{"compound": "melt-quenched amorphous InGaZnO₄ (quench rate 3 K/ps)", "system": "O atom (bonded to 2 In and 1 Ga; 3.71 Å from the defect) at interstitial H (charge +1; as a hydroxyl; nearest metals Zn at 2.4 Å, In at 2.7 Å, Zn at 2.9 Å, Ga at 3.0 Å and Zn at 3.0 Å)", "method": "r2SCAN", "remark": "not checked against measurements; a learned potential made the glass; includes a lasting rearrangement of the glass; without the cell's charged background, about 0.2 eV higher per unit of positive charge; with the core hole its sign may differ", "O 1s XPS binding energy shift (initial-state approximation) referenced to the mean of all O sites in the defect-free film [eV]": -0.10, "initial-state O 1s core-level shift (CLS) from the same atom's binding energy in the pristine structure [eV]": -0.16}